| compound | symmetry | theory | result |
|---|---|---|---|
| Fe2NiGaN | P4/mmm | r²SCAN | Ga 4p electron count per atom (filled states) 2.5; barycentre of the filled part of the Ga 4p band referenced to the Fermi energy -4.06 eV; N 2p electron count per atom (filled states) 4.3; barycentre of the filled part of the N 2p band referenced to the Fermi energy -7.21 eV |
| V5Si3 | P63/mcm | r²SCAN | V 3d electron count per atom (filled states) 4.0; barycentre of the filled part of the V 3d band referenced to the Fermi energy -1.96 eV; Si 3p electron count per atom (filled states) 3.1; barycentre of the filled part of the Si 3p band referenced to the Fermi energy -3.79 eV |
| BaSn2Bi2 | R-3m | r²SCAN+rVV10 | Ba 5p electron count per atom (filled states) 6.0; barycentre of the filled part of the Ba 5p band referenced to the Fermi energy -14.45 eV; Sn 5s electron count per atom (filled states) 1.7; barycentre of the filled part of the Sn 5s band referenced to the Fermi energy -6.85 eV; Sn 5p electron count per atom (filled states) 2.3; Bi 6s electron count per atom (filled states) 1.8 |
| Co2NiIrAl4 | R-3m | r²SCAN | Al 3p electron count per atom (filled states) 2.3; barycentre of the filled part of the Al 3p band referenced to the Fermi energy -4.63 eV |